First-principles data

formula & space group & system & functional & remark & result \\
\hline
GaSb & F-43m & recoiling Ga atom, bonded to 4 Sb, 144-atom cell at 0 K, kicked about 3° off [110], 38° from pointing at a bonded neighbour, on a line that passes 0.2 Å from the Ga atom 4.3 Å ahead & r²SCAN molecular dynamics & not checked against measurements & threshold displacement energy (for any lasting damage) 7.93 eV; threshold displacement energy (for a Frenkel pair, not necessarily of the struck atom) 7.93 eV \\
(2×2) phase of oxygen on Ru(0001) (0.25 monolayer, threefold hcp sites) after chlorine adsorption to a coverage of 15.9 atoms nm⁻² & - & 1.01 nm² cell & r²SCAN+rVV10 & a rebuilt layer, which a real surface needn't reach & number of broken back bonds in the cell 26 \\
a-InGaZnO4 with OH coverage of 6.9 nm⁻² & - & Hf atom (in C4H13HfN2O; bonded to O and 2 N, and to 2 O of the surface) of the adsorbed product of the step O-Hf(NMe2)3* + H2O → O-Hf(NMe2)2(OH)* + HNMe2 (earlier: Hf(NMe2)4 binds at O-H and loses NMe2 as HNMe2), coverage 0.86 per nm² & PBEsol ΔSCF on r²SCAN+rVV10 geometries & not checked against measurements; one small patch, and a learned potential made the glass; the surface is metastable, as it has a lower form; the product may have lower forms; less sure for a transition metal in a compound & core-level Hf 4f7/2 binding-energy shift (relative to Hf bonded to 4 N in gaseous Hf(NMe2)4) 0.40 eV \\
pristine GaN (10-10) facet & - & O atom (in C6O5W; bonded to C, and to Ga of the surface; O-C 1.19 Å, O-surface Ga 2.14 Å) of reacted W(CO)6 (split into C6O5W (on Ga and N) and O (on Ga)), coverage 1.01 per nm² & r²SCAN on r²SCAN+rVV10 geometries & other products may be lower & Bader charge of O (ground state) -1.22 e; Bader charge of O (with the core hole, counting its charge) -0.75 e; adsorbate's gain of Bader electrons with the core hole (which overstates the charge transfer) 0.34 \\